First-principles data

S-doped Ru (11-24) GB (interstitial site 2) / r2SCAN (VASP, on a learned potential's structure, coarse mesh) / segregation energy per defect -1.92 eV / grain boundary energy per unit area 1.04 J m-2
As impurity occupying Si site 6 in layer 1 of an amorphous Ti0.50Si0.50 contact to Si (4 Ti and 3 Si neighbors, wide sample 4) / HSE06 + spin-orbit coupling / segregation energy ΔE_seg vs. bulk -1.01 eV / change in electron barrier height (ΔΦB,n) 0.156 eV
silicon contacted by amorphous Ti0.50Si0.50 (sample 5) with B in place of Si at site 1 of plane 3 (4 neighboring Si atoms) / r2SCAN (our DFT code, on VASP's structure) / segregation energy ΔE_seg vs. bulk -1.03 eV / change in electron barrier height (ΔΦB,n) 0.369 eV
O on Al–Rh–Al(111) under +2% strain / r2SCAN (VASP, free layers: 4, k points: 16, layers: 7) / Ead of O at 1/4 ML coverage -4.59 eV / work function change at 1/4 ML 0.14 eV